HSEsol predicts that Tl24CaZn7Cl40 [I-4m2] has a computed band gap of 3.89 eV. an optimally tuned hybrid with spin-orbit coupling gives RbLaS4 [P4/nbm] a computed band gap of 2.91 eV. Experimentally, ZnSiAs2 (I-42d) has a band gap of 1.7 eV (chalcopyrite, 298 K). DD-r²SCANH with spin-orbit coupling predicts that chalcopyrite ZnSiAs<sub>2</sub> [I-42d, no. 122] has a computed band gap of 1.75 eV. When Zn3As2 (α) is measured, the band gap is 0.93 eV (298 K). HSE06 predicts that Zn3As2 [P42/nmc] has a computed band gap of 0.62 eV. an optimally tuned hybrid with spin-orbit coupling gives Na2AgSb [Cmcm] a computed band gap of 1.23 eV. HSE06 predicts that CaSnO2 [Pmmn] has a computed band gap of 1.10 eV. HSE06 predicts that Ce<sub>5</sub>CO<sub>4</sub> [I4/m, no. 87] has a computed band gap of 0.00 eV. HSE06 predicts that Ca<sub>3</sub>VN<sub>3</sub> [Cmcm, no. 63] has a computed band gap of 1.90 eV.